Within r2SCAN, hexagonal Li₆CS (No. 187) (+3% biaxial strain parallel to (0001), zero out-of-plane strain) is found to have a density of states within about 0.2 eV of the Fermi level of 0.080 states/eV per atom.
Within PBE, tetragonal Hf₂HgN₂ (No. 99) (lattice fixed to that of Ti₂HgN₂) is found to have a density of states within about 0.2 eV of the Fermi level of 0.306 states/eV per atom.
Within optB88-vdW, rhombohedral NbMoCN (No. 160) is found to have a density of states within about 0.2 eV of the Fermi level of 0.400 states/eV per atom and a mean Fermi velocity of 5.114 10⁵ m/s.
Within r²SCAN+rVV10, tetragonal LiSc₂Ga₂ (No. 127) is found to have a density of states within about 0.2 eV of the Fermi level of 0.685 states/eV per atom.
Within PBE, trigonal FeNiSbI (No. 156) is found to have a density of states within about 0.2 eV of the Fermi level of 0.985 states/eV per atom, a mean Fermi velocity of 2.309 10⁵ m/s, a spin polarisation near the Fermi level of -33.54 % and a largest spin moment on one atom of 1.090 μB.
orthorhombic ZrPtGe₂ (No. 31) was studied in WC, where its density of states within about 0.2 eV of the Fermi level equals 0.411 states/eV per atom.
Within WC, cubic CuBaH₃ (No. 221) (remark: doubtful) is found to have a density of states within about 0.2 eV of the Fermi level of 0.070 states/eV per atom.
L21 ZnCo₂Ge was studied in PBE, where its density of states within about 0.2 eV of the Fermi level equals 0.692 states/eV per atom and its mean Fermi velocity equals 2.469 10⁵ m/s.
AgRhPtBi (F-43m) (on the lattice of LiRhPtBi) was studied in PBEsol, where its density of states within about 0.2 eV of the Fermi level equals 0.739 states/eV per atom and its mean Fermi velocity equals 4.131 10⁵ m/s.
orthorhombic HfTi₈ (No. 38) (ε_biax = +1% in the (001) plane) was studied in PBEsol, where its density of states within about 0.2 eV of the Fermi level equals 0.966 states/eV per atom, its energy relative to the unstrained cell equals 1.898 meV/atom and its mean in-plane stress, positive in tension equals 2.286 GPa.
Within PBE, CoCu3Sn4 (P3m1) (on the lattice of CoCu3In4) is found to have a density of states within about 0.2 eV of the Fermi level of 0.645 states/eV per atom, a spin polarisation near the Fermi level of -33.72 % and a largest spin moment on one atom of 1.169 μB.
Within PBE+D3(BJ), trigonal AlBP₂ (No. 164) (under an applied pressure of 0.5 GPa) is found to have a density of states within about 0.2 eV of the Fermi level of 0.297 states/eV per atom.
Within PBE, FePt2Ni (P4/mmm) is found to have a density of states within about 0.2 eV of the Fermi level of 0.819 states/eV per atom, a mean Fermi velocity of 3.536 10⁵ m/s, a spin polarisation near the Fermi level of -53.83 % and a largest spin moment on one atom of 3.078 μB.
Within PBE, rock-salt HfN is found to have a density of states within about 0.2 eV of the Fermi level of 0.314 states/eV per atom, a mean Fermi velocity of 10.63 10⁵ m/s, a shear modulus (Hill average) of 157.9 GPa, a Young's modulus (Hill average) of 397.0 GPa, an elastic constant C11 of 595.5 GPa and an elastic constant C12 of 110.5 GPa. Experiment gives HfN (Fm-3m) a shear modulus of 141 GPa (isotropic average), a Young's modulus of 420 GPa (ceramic, 298 K, 5% porosity), a C11 of 679 GPa (rock salt) and a C12 of 119 GPa (rock salt).
MgEr (Pm-3m) was studied in r2SCAN, where its density of states within about 0.2 eV of the Fermi level equals 2.070 states/eV per atom, its mean Fermi velocity equals 1.885 10⁵ m/s, its spin polarisation near the Fermi level equals -46.94 % and its largest spin moment on one atom equals 2.778 μB.
Within vdW-DF-cx, Ti3Se4 (C2/m) (+1.5% shear strain between [001] and [010]) is found to have a density of states within about 0.2 eV of the Fermi level of 0.922 states/eV per atom, a spin polarisation near the Fermi level of 33.75 % and a largest spin moment on one atom of 0.745 μB.